Formula, Symmetry, Case, Method, Remark, Result
ScYO2, R-3m, on the lattice of LaYO2, MACE-MPA-0 (machine-learned potential), without LO-TO splitting, ω_max(Γ) 488 cm-1
Ba3InO, "Pm-3m, #221", -, rev-vdW-DF2, doubtful: it includes the strain energy of another functional's geometry, formation energy per atom -1.36 eV/atom